{"compound": "Hf4SnC2Se", "space_group": "P-6m2, No. 187", "method": "TPSS", "density of states within about 0.2 eV of the Fermi energy [states/eV per atom]": 0.323}
{"compound": "LaNi2Sn", "space_group": "R-3m, No. 166", "method": "SevenNet-l3i5 (machine-learned potential)", "heat of formation [eV per atom]": -0.5}
{"compound": "TaZn3", "space_group": "Pm-3m, No. 221", "method": "DFT (PBEsol)", "density of states within about 0.2 eV of the Fermi energy [states/eV per atom]": 0.312, "mean magnitude of the group velocity on the Fermi surface [10⁵ m/s]": 5.976, "direction-averaged ωp [eV]": 4.796, "ρ0λ averaged over transport directions [10⁻¹⁶ Ω m²]": 14.77}
{"compound": "VSi2", "space_group": "Fddd, No. 70", "system": "ε_biax = -0.5% in the (100) plane", "method": "DFT-LDA", "density of states within about 0.2 eV of the Fermi energy [states/eV per atom]": 0.491}
{"compound": "Ti2Pt2GeSi", "space_group": "R3m", "method": "B3LYP", "calculated electronic band gap [eV]": 2.0}
{"compound": "NbWS2Te2", "space_group": "P-6m2, No. 187", "system": "at the lattice parameters of TiWS2Te2", "method": "rVV10", "frequency of the lowest Γ-point optical mode (negative values denote imaginary frequencies) [1/cm]": 27.90}
{"compound": "CaPdAg4", "space_group": "F-43m, No. 216", "method": "HISS", "atomic volume [Å^3/atom]": 20}
{"compound": "Zr2Se3Te", "space_group": "P3m1, No. 156", "system": "at the lattice parameters of Pt2Se3Te", "method": "rVV10", "remark": "without LO-TO splitting", "highest Γ-point phonon frequency [1/cm]": 238}
{"compound": "A15 Mo3Si", "space_group": "Pm-3n", "system": "on the lattice of Ti3Si", "method": "DFT (PBEsol)", "remark": "without LO-TO splitting", "highest Γ-point phonon frequency [1/cm]": 307}
{"compound": "Ba3As2Sb", "space_group": "P-62m, No. 189", "method": "r2SCAN meta-GGA", "remark": "without LO-TO splitting", "highest Γ-point phonon frequency [1/cm]": 196}
{"compound": "Sc4P3Se", "space_group": "I4/mmm, No. 139", "method": "GAM", "heat of formation [eV per atom]": -1.0}
{"compound": "TaAu", "space_group": "Cmme", "system": "at 5 GPa", "method": "MACE-MPA-0 (machine-learned potential)", "frequency of the lowest Γ-point optical mode (negative values denote imaginary frequencies) [1/cm]": 30.83}